Computed values

compound	system	theory	remark	O K-edge absorption cross section at the 1st of 2 peaks [Mb]	σ_peak (O K-edge, 2nd of 2 peaks) [Mb]
low-density a-InGaZnO4 model with ρ = 5.24 g·cm⁻³	O atom (neighbours Ga at 1.81 Å (which has 4 O), Ga at 1.86 Å (4 O), Zn at 2.00 Å (4 O)), quenched sample no. 8, free of defects, convolved with a 1 eV broadening function, energies calibrated on the observed peak of ZnO	r²SCAN with half a core hole	not checked against measurements; a learned potential made the glass	1.03	1.14
amorphous In-Ga-Zn oxide (In:Ga:Zn = 3:2:1)	mean spectrum of 8 random O atoms, defect-free, quenched sample 8, 1 eV broadening, energy scale calibrated to ZnO's measured peak	LAK with a full core hole on r²SCAN geometries	not checked against measurements; a learned potential made the glass	0.94	0.82